{"formula": "Pd₂SbTe₃", "sg": "No. 147", "case": "Nb dopant on a Sb site (NbSb), 1 of 6 replaced", "xc": "DFT (r2SCAN)", "lattice constant a [Å]": 8.180, "lattice constant c [Å]": 5.108, "mean distance from the doped site to its 3 nearest neighbours [Å]": 2.663, "change in volume per atom [%]": 0.190}
{"formula": "PtZn₄Ag₄ intermetallic", "sg": "No. 8", "xc": "HISS", "remark": "doubtful: the cells may differ in a second way, such as a distortion that only some of them made, so their differences needn't come from the stated change", "density of states within about 0.4 eV of the Fermi level [states/eV per atom]": 0.228}
{"formula": "IrSn intermetallic", "sg": "No. 164", "case": "Ta dopant on a Sn site (TaSn), 1 of 18 replaced", "xc": "r2SCAN+SOC", "density of states within about 0.4 eV of the Fermi level [states/eV per atom]": 0.463}
{"formula": "silver ruthenium bromide (Ag₂RuBr₆)", "case": "neutral Ag vacancy (VAg) in a sheet, 36-atom simulation cell", "xc": "DFT (PBEsol)", "work function [eV]": 6.0}
{"formula": "SrRuGa intermetallic", "case": "(101) surface slab, thickness: approx. 8 Å, indexing: ordered cell", "xc": "MS-PBEl", "work function [eV]": 3.5}
{"formula": "NbMo2ReS8", "sg": "Pmm2", "case": "neutral Mo interstitial, 24-atom cell", "xc": "r2SCAN+D3(BJ)", "remark": "doubtful: the cells may differ in a second way, such as a distortion that only some of them made, so their differences needn't come from the stated change", "density of states within about 0.4 eV of the Fermi level [states/eV per atom]": 0.310}
{"formula": "ScTi₄Rh₅ intermetallic", "sg": "No. 123", "case": "neutral Ti-on-Rh antisite (TiRh) (site 2 of 3), 40-atom supercell, elemental reference states", "xc": "r2SCAN-L", "remark": "doubtful: it includes the strain energy of another functional's geometry", "formation energy [eV]": 2.0}
{"formula": "yttrium scandium indium nitride (Y₂ScInN₄)", "sg": "No. 12", "case": "Sn dopant on an In site (SnIn), 1 of 4 replaced", "xc": "DFT (r2SCAN)", "substitution energy [eV]": 1.2}
{"formula": "CaZnPH", "sg": "No. 166", "case": "(112̄0) facet, 9.9 Å thin film", "xc": "HSE12", "calculated band gap [eV]": 2.1}
{"formula": "BaAuSn intermetallic", "sg": "No. 187", "case": "(112̄0) facet, 9.8 Å thin film", "xc": "SG4", "work function [eV]": 3.3}
{"formula": "CaYTeSe", "sg": "No. 160", "case": "(112̄0) facet, 4.2 Å thin film", "xc": "MVS", "density of states within about 0.2 eV of the Fermi level [states/eV per atom]": 0.895}
{"formula": "Rb2Cd2SSe2", "sg": "C2/m", "xc": "DFT (r2SCAN)", "volume [Å³/atom]": 32}
{"formula": "manganese silver bismuth oxide (Mn₂Ag₁₃Bi₆O₁₈)", "sg": "No. 160", "case": "widely separated impurity pair", "xc": "DFT-LDA", "remark": "doubtful: it includes the strain energy of another functional's geometry", "interaction energy of the pair (negative for attraction) [eV]": 1.896}
{"formula": "strontium zinc germanide (SrZn₂Ge₂)", "sg": "No. 129", "case": "(100) facet, 4.3 Å thin film", "xc": "hybrid DFT (HSE06)", "work function [eV]": 3.8}
{"formula": "scandium nickel phosphide (ScNi₆P₄)", "sg": "No. 187", "case": "neutral C at an interstitial site (Cᵢ), 33-atom simulation cell", "xc": "TASK", "density of states within about 0.4 eV of the Fermi level [states/eV per atom]": 0.415}
{"formula": "Ba3Se2Po", "sg": "P-3m1", "case": "(10-10) surface, 12.3 Å film", "xc": "hybrid DFT (HSE06)", "surface energy [J/m2]": 0.8}
{"formula": "V₂MoMn intermetallic", "sg": "No. 123", "case": "neutral Mo vacancy (Vac_{Mo}), 32-atom simulation cell", "xc": "DFT (PBEsol)", "density of states within about 0.4 eV of the Fermi level [states/eV per atom]": 0.745}
{"formula": "Mg₄TiPt₅ intermetallic", "sg": "No. 123", "xc": "DFT (r2SCAN)", "density of states within about 0.2 eV of the Fermi level [states/eV per atom]": 0.417}
{"formula": "Y2C", "case": "(11-20) film, about 7 Å thick, with Sc for the outermost Y", "xc": "r2SCAN+SOC", "work function [eV]": 2.8}
{"formula": "Pb₅Ge₃O₁₁", "sg": "No. 143", "case": "Sb dopant on a Pb site (SbPb) (site 7 of 9), 1 of 15 replaced", "xc": "r2SCAN+rVV10", "net spin moment of the cell [μB]": 1, "largest spin moment on one atom [μB]": 0.023}
{"formula": "Ge₅S₂Se₂Te", "sg": "No. 160", "case": "(112̄0) facet, 7.8 Å thin film", "xc": "hybrid DFT (HSE06)", "surface energy [J/m2]": 0.2}
{"formula": "barium platinum antimonide (BaPt₂Sb₂)", "sg": "No. 12", "case": "(110) facet, 4.8 Å thin film", "xc": "r2SCAN+rVV10+SOC", "work function [eV]": 3.2}
{"formula": "scandium manganese sulfide (ScMnS₂)", "sg": "No. 123", "xc": "DFT-LDA", "net magnetic moment [μB/atom]": 0.9}
{"formula": "Co2PdNi", "sg": "P3m1", "case": "Cu substituting for Pd (next to 3 Co and 9 Pd), 12.5% Cu", "xc": "DFT (PBEsol)", "spin polarisation near the Fermi level [%]": -59.34, "net spin moment of the cell [μB]": 33.97, "largest spin moment on one atom [μB]": 1.792}